DFT results

Si–O bond scission in aqueous Si(OSiH3)2F-OSiH3, a molecular model of SiO2, by H2O with the aid of H3PO4, with 3 extra explicit water molecules and 1 M etchant, via an associative route
functional: r2SCAN-D4/SMD//B3LYP-D4
remark: this method missed its lab check
G_rel of the reactant complex (RC) at 25 °C, with the infinitely separated reactants set to zero: 29.7 kJ mol⁻¹
Gibbs energy of activation Δ‡G for TS1 measured from the isolated reactants (formation of the Si-O bond, 25 °C): 59.4 kJ mol⁻¹
Gibbs energy change from the separated reactants to the first intermediate (adduct) at 25 °C: 44.2 kJ mol⁻¹
Gibbs energy ΔG of the 2nd intermediate (addition complex) relative to the infinitely separated reactants at 25 °C: 53.6 kJ mol⁻¹
relative Gibbs energy of intermediate 3 (adduct, 25 °C, separated reactants = 0): 57.1 kJ mol⁻¹
free energy of the product complex with respect to the isolated reactants at 25 °C: 37.7 kJ mol⁻¹

cleavage of the Si–H bond in the SiGe cluster model Si(GeH3)3-H by aqueous F⁻, with 3 extra explicit water molecules and 1 M etchant, via an associative route
functional: LC-ωPBE-D3(BJ)/SMD//B3LYP-D4
remark: this method missed its lab check
G_rel of the reactant complex (RC) at 25 °C, with the infinitely separated reactants set to zero: 30.9 kJ mol⁻¹
Gibbs energy of activation Δ‡G for TS1 measured from the isolated reactants (formation of the Si-F bond, 25 °C): 78.6 kJ mol⁻¹
ΔG(INT) vs. separated reactants (adduct, 25 °C): 67.4 kJ mol⁻¹
ΔG_TS2 (Si-H breaking + H transfer, T = 25 °C, relative to the free reactants): 134.0 kJ mol⁻¹
free energy of the product complex with respect to the isolated reactants at 25 °C: 15.9 kJ mol⁻¹

breaking of the Y-O bond in a cluster model of Y2O3, Y(OH)2(H2O)-OY(OH)2(H2O), on reaction with HCl in the aqueous phase, route starting with metal binding of the new group, in 1 M pre-associated etchant with 3 extra explicit solvent waters
functional: r2SCAN-D4/SMD//B3LYP-D4
remark: this method missed its lab check; includes the metal's uptake of water; the metal may hold too few waters; forms with a further bridge, which can be much lower, were left out
G_rel of the reactant complex (RC) at 25 °C, with the infinitely separated reactants set to zero: -129.8 kJ mol⁻¹
Gibbs energy of activation Δ‡G for TS1 measured from the isolated reactants (formation of the Y-Cl bond, 25 °C): -108.4 kJ mol⁻¹
Gibbs free energy of the intermediate (bond intact, new non-water ligand on the metal) relative to the separated reactants at 25 °C: -123.6 kJ mol⁻¹
free energy of the second transition state (Y–O bond breaking) relative to the isolated reactants at 25 °C: -81.5 kJ mol⁻¹
free energy of the product complex with respect to the isolated reactants at 25 °C: -88.9 kJ mol⁻¹

aqueous cleavage of the Si-C bond of Si(OH)3-C≡CH (a cluster model of a low-k film, as made or after a plasma) by HF2⁻, with 3 extra explicit water molecules and 1 M etchant, via an associative route
functional: LC-ωPBE-D3(BJ)/SMD//B3LYP-D4
remark: this method missed its lab check
G_rel of the reactant complex (RC) at 25 °C, with the infinitely separated reactants set to zero: 9.2 kJ mol⁻¹
Gibbs energy of activation Δ‡G for TS1 measured from the isolated reactants (formation of the Si-F bond, 25 °C): 51.8 kJ mol⁻¹
Gibbs energy change from the separated reactants to the first intermediate (adduct) at 25 °C: 29.6 kJ mol⁻¹
Gibbs energy of the second transition state relative to the separated reactants (Si-C breaks, 25 °C): 70.3 kJ/mol
Gibbs free energy of the second intermediate (bond cleaved, new group on the central atom) relative to the separated reactants at 25 °C: 41.7 kJ mol⁻¹
Gibbs energy ΔG of transition state 3 (involving 2 hydrogen transfers) at 25 °C referenced to the reactants at infinite separation: 47.1 kJ mol⁻¹

the aqueous cleavage of the Si-N bond of Si(OH)3-NH2 (a cluster model of silicon nitride) by HF with H3O⁺, 3 further explicit waters, etchant at 1 mol/L, its parts already together, associative path
functional: PBE0-D3(BJ)/SMD//B3LYP-D4
remark: this method missed its lab check
G_rel of the reactant complex (RC) at 25 °C, with the infinitely separated reactants set to zero: -26.5 kJ mol⁻¹
Gibbs free energy difference ΔG at 25 °C of transition state 1 (Si-F formation accompanied by H transfer) with respect to the sum of the isolated reactants: -8.2 kJ mol⁻¹
ΔG(INT) vs. separated reactants (adduct, 25 °C): -55.0 kJ mol⁻¹
ΔG‡ of the second TS (Si–N scission with H transfer, 25 °C) measured from the separated reactants: -27.3 kJ mol⁻¹
free energy of the product complex with respect to the isolated reactants at 25 °C: -104.0 kJ mol⁻¹

cleavage of the Si–C bond in Si(OH)F2-CH2SiH3 (model cluster for SiC or SiCO) by aqueous OH⁻, with 3 extra explicit water molecules and 1 M etchant, via an associative route
functional: DLPNO-CCSD(T)/CBS//B3LYP-D4 plus ωB97M-V/SMD solvation
remark: this method missed its lab check
G_rel of the reactant complex (RC) at 25 °C, with the infinitely separated reactants set to zero: -30.7 kJ mol⁻¹
ΔG‡(TS1) relative to separated reactants (Si–O formation + 2 H transfers, 25 °C): 35.5 kJ mol⁻¹
ΔG(INT) vs. separated reactants (adduct, 25 °C): -36.2 kJ mol⁻¹
Gibbs free energy of TS2 (Si–C bond cleavage with H transfer) relative to the separated reactants at 25 °C: 92.1 kJ mol⁻¹
free energy of the product complex with respect to the isolated reactants at 25 °C: -113.5 kJ mol⁻¹

aqueous cleavage of the Si-O bond of SiF3-OAs(OH)2 (a cluster model of arsenic-doped oxide) by HF with H3O⁺, reactants plus 3 explicit H2O, preformed etchant complex conc. 1 M, associative mechanism
functional: ωB97M-V/SMD//B3LYP-D4
remark: this method missed its lab check
G_rel of the reactant complex (RC) at 25 °C, with the infinitely separated reactants set to zero: 20.4 kJ mol⁻¹
Gibbs free energy difference ΔG at 25 °C of transition state 1 (Si-F formation accompanied by H transfer) with respect to the sum of the isolated reactants: 33.1 kJ mol⁻¹
Gibbs energy change from the separated reactants to the first intermediate (adduct) at 25 °C: 6.5 kJ mol⁻¹
TS2 free energy vs. free reactants (2 H transfers, 25 °C): 18.7 kJ mol⁻¹
Gibbs energy ΔG of the 2nd intermediate (addition complex) relative to the infinitely separated reactants at 25 °C: 12.8 kJ mol⁻¹
TS3 free energy referenced to the free reactants (Si-O bond making, 25 °C): 23.7 kJ mol⁻¹

B-O bond cleavage in B(OH)2-OSi(OH)3 (a borosilicate glass cluster model) by F⁻ in aqueous solution, with 3 extra explicit water molecules and 1 M etchant, via an associative route
functional: LC-ωPBE-D3(BJ)/SMD//B3LYP-D4
remark: this method missed its lab check
G_rel of the reactant complex (RC) at 25 °C, with the infinitely separated reactants set to zero: 13.5 kJ mol⁻¹
Gibbs energy of activation Δ‡G for TS1 measured from the isolated reactants (formation of the B-F bond, 25 °C): 37.4 kJ mol⁻¹
ΔG(INT) vs. separated reactants (adduct, 25 °C): 5.3 kJ mol⁻¹
free energy of the second transition state (B–O bond breaking) relative to the isolated reactants at 25 °C: 74.7 kJ mol⁻¹
free energy of the product complex with respect to the isolated reactants at 25 °C: 13.8 kJ mol⁻¹

Ga(OH)2(H2O)–PH2 + H3O⁺(aq) (Ga–P acid hydrolysis, GaP cluster model), hydrolysis in 1 M etchant with 4 extra explicit solvent waters
functional: r2SCAN-D4/SMD//B3LYP-D4
remark: this method missed its lab check; includes the metal's uptake of water; the metal may hold too few waters
G_rel of the reactant complex (RC) at 25 °C, with the infinitely separated reactants set to zero: -29.2 kJ mol⁻¹
free energy of activation for step 1 (hydrogen transfer) relative to the separate reactants at 25 °C: 24.9 kJ mol⁻¹
Gibbs energy of the reaction intermediate referenced to the infinitely separated reactants (bond still intact, nothing newly coordinated to the metal except water, 25 °C): -6.8 kJ mol⁻¹
free energy of the product complex with respect to the isolated reactants at 25 °C: -24.1 kJ mol⁻¹

B–O scission by H3PO4(aq) + H3O⁺(aq) in borosilicate glass modeled as the B(OH)2–OSi(OH)3 cluster, reactants plus 3 explicit H2O, preformed etchant complex conc. 1 M, associative mechanism
functional: ωB97M-V/SMD//B3LYP-D4
remark: this method missed its lab check
G_rel of the reactant complex (RC) at 25 °C, with the infinitely separated reactants set to zero: 14.0 kJ mol⁻¹
Gibbs energy of activation Δ‡G for TS1 measured from the isolated reactants (formation of the B-O bond, 25 °C): 45.8 kJ mol⁻¹
Gibbs energy change from the separated reactants to the first intermediate (adduct) at 25 °C: 34.1 kJ mol⁻¹
Gibbs energy ΔG of the 2nd intermediate (addition complex) relative to the infinitely separated reactants at 25 °C: 54.9 kJ mol⁻¹
free energy of the product complex with respect to the isolated reactants at 25 °C: 36.9 kJ mol⁻¹

aqueous-phase reaction of HF with SiH2(OH)-SiH2OH (Si cluster model) that breaks the Si-Si bond, with 3 extra explicit water molecules and 1 M etchant, via an associative route
functional: LC-ωPBE-D3(BJ)/SMD//B3LYP-D4
remark: this method missed its lab check
G_rel of the reactant complex (RC) at 25 °C, with the infinitely separated reactants set to zero: 17.0 kJ mol⁻¹
Gibbs energy of activation Δ‡G for TS1 measured from the isolated reactants (formation of the Si-F bond, 25 °C): 57.2 kJ mol⁻¹
Gibbs energy change from the separated reactants to the first intermediate (adduct) at 25 °C: 52.2 kJ mol⁻¹
ΔG_TS2 (Si-Si breaking, T = 25 °C, relative to the free reactants): 86.2 kJ mol⁻¹
Gibbs free energy of the second intermediate (bond cleaved, new group on the central atom) relative to the separated reactants at 25 °C: 70.8 kJ mol⁻¹
Gibbs energy ΔG of transition state 3 (involving 4 hydrogen transfers) at 25 °C referenced to the reactants at infinite separation: 81.8 kJ mol⁻¹

Cl⁻ attack on a Zr(OH)3-OZr(OH)3 cluster representing ZrO2 with Zr–O bond rupture in aqueous medium, microsolvated by 3 extra waters, 1 mol/L etchant, metal binds the entering ligand first
functional: LC-ωPBE-D3(BJ)/SMD//B3LYP-D4
remark: this method missed its lab check; includes the metal's uptake of water; the metal may hold too few waters; forms with a further bridge, which can be much lower, were left out
G_rel of the reactant complex (RC) at 25 °C, with the infinitely separated reactants set to zero: -60.5 kJ mol⁻¹
Gibbs energy of activation Δ‡G for TS1 measured from the isolated reactants (formation of the Zr-Cl bond, 25 °C): -39.0 kJ mol⁻¹
Gibbs free energy of the intermediate (bond intact, new non-water ligand on the metal) relative to the separated reactants at 25 °C: -73.6 kJ mol⁻¹
free energy of the second transition state (Zr–O bond breaking) relative to the isolated reactants at 25 °C: -20.4 kJ mol⁻¹
free energy of the product complex with respect to the isolated reactants at 25 °C: -27.9 kJ mol⁻¹

the aqueous cleavage of the Si-H bond of Si(OH)F2-H by F⁻, 3 further explicit waters, etchant at 1 mol/L, associative path
functional: LC-ωPBE-D3(BJ)/SMD//B3LYP-D4
remark: this method missed its lab check
G_rel of the reactant complex (RC) at 25 °C, with the infinitely separated reactants set to zero: 19.1 kJ mol⁻¹
ΔG(INT) vs. separated reactants (adduct, 25 °C): -6.8 kJ mol⁻¹
Gibbs energy of the second transition state relative to the separated reactants (Si-O forms, Si-H breaks and 3 H transfers, 25 °C): 88.2 kJ/mol
free energy of the product complex with respect to the isolated reactants at 25 °C: -92.1 kJ mol⁻¹

Si-N bond breaking by F⁻ (aqueous, SiO_xN_y cluster model Si(OSiH3)(NH2)2-NHSiH3), with 3 extra explicit water molecules and 1 M etchant, via an associative route
functional: ωB97M-V/SMD//B3LYP-D4
remark: this method missed its lab check
G_rel of the reactant complex (RC) at 25 °C, with the infinitely separated reactants set to zero: 26.7 kJ mol⁻¹
Gibbs energy of activation Δ‡G for TS1 measured from the isolated reactants (formation of the Si-F bond, 25 °C): 51.1 kJ mol⁻¹
Gibbs energy change from the separated reactants to the first intermediate (adduct) at 25 °C: 27.0 kJ mol⁻¹
Gibbs energy ΔG of the 2nd intermediate (addition complex) relative to the infinitely separated reactants at 25 °C: 69.9 kJ mol⁻¹
free energy of the third transition state (Si-N bond breaking) with respect to the isolated reactants at 25 °C: 75.7 kJ mol⁻¹
free energy of the product complex with respect to the isolated reactants at 25 °C: 9.9 kJ mol⁻¹

aqueous oxidation of the Si-Si bond of SiF-Si under the dimer of a nine-atom cage cut from Si(100) and capped with H (a cluster model of silicon) by HO2⁻, with 3 extra water molecules treated explicitly, 1 mol L⁻¹ etchant, oxidation via a multistep mechanism
functional: LC-ωPBE-D3(BJ)/SMD//B3LYP-D4
remark: this method missed its lab check
G_rel of the reactant complex (RC) at 25 °C, with the infinitely separated reactants set to zero: 21.1 kJ mol⁻¹
Gibbs energy of activation Δ‡G for TS1 measured from the isolated reactants (formation of the Si-O bond, 25 °C): 29.3 kJ mol⁻¹
ΔG(INT) vs. separated reactants (adduct, 25 °C): -6.1 kJ mol⁻¹
ΔG‡ of TS2 measured from the separated reactants at 25 °C (Si–O formation with Si–Si and O–O scission): 18.4 kJ mol⁻¹
free energy of the product complex with respect to the isolated reactants at 25 °C: -518.1 kJ mol⁻¹

breaking of the Si-Ge bond in a cluster model of SiGe, SiHF2-GeH3, on reaction with HF in the aqueous phase, with 3 extra explicit water molecules and 1 M etchant, via an associative route
functional: r2SCAN-D4/SMD//B3LYP-D4
remark: this method missed its lab check
G_rel of the reactant complex (RC) at 25 °C, with the infinitely separated reactants set to zero: 29.5 kJ mol⁻¹
Gibbs energy change from the separated reactants to the first intermediate (adduct) at 25 °C: 13.7 kJ mol⁻¹
free energy of the second transition state (Si–Ge bond breaking) relative to the isolated reactants at 25 °C: 56.5 kJ mol⁻¹
Gibbs free energy of the second intermediate (bond cleaved, new group on the central atom) relative to the separated reactants at 25 °C: 39.0 kJ mol⁻¹
Gibbs energy ΔG of transition state 3 (involving 2 hydrogen transfers) at 25 °C referenced to the reactants at infinite separation: 45.0 kJ mol⁻¹
free energy of the product complex with respect to the isolated reactants at 25 °C: -85.1 kJ mol⁻¹